{"compound": "SrIn", "space_group": "R-3m", "system": "started as R-3m", "method": "HSE12s", "elastic Debye temperature [K]": 179.3}